Calculated properties

ωB97M-V//r2SCAN+rVV10 gives the reaction O-H* + SiHCl3 → O-SiHCl2* + HCl (first ligand exchange) on amorphous SiO2 with 4.1 OH/nm² (1.45 nm² cell) (remark: r2SCAN+rVV10 missed its lab check on barriers; one patch of a glass that a learned potential made) an energy barrier measured from the adsorbed state of 1.03 eV, an apparent activation energy (TS relative to the separated reactants) of 0.35 eV, an activation energy of the reverse reaction starting from the adsorbed products of 0.99 eV and an Ea,overall incl. desorption (largest energy increase from any state to a later one) of 1.03 eV.
r2SCAN+rVV10 predicts that the reaction GeH3* + H* → GeH2* + H2(g) (elimination from an adsorbed fragment; the group's H leaves with the other site's H) at neighbouring atoms of two dimers in one row (Si-GeH3 and Si-H) on Si(001)-(2×1):H surface, apart from the reacting sites (2.36 nm² cell) (remark: not checked against measurements) has an activation energy of 2.83 eV and an activation energy of the reverse reaction starting from the adsorbed products of 1.76 eV.